First-principles data

La atom inserted into amorphous Ti₃₈B₂₅N₃₇, relaxation started from the biggest holes in the network, averaged over sites by RPBE on r²SCAN geometries (remark: not checked against measurements; a learned potential made the glass) -> incorporation energy with respect to bulk La -0.01 eV
Hf/N-terminated HfN(100) with adsorbed Hf(NH₃)I₂ by rev-vdW-DF2 -> net Bader charge of the adsorbate -0.25 e, adsorption-induced work function shift Δφ for a surface area of 1.03 nm² per adsorbate -0.19 eV, top harmonic vibrational frequency of the adsorbed species 3440 cm-1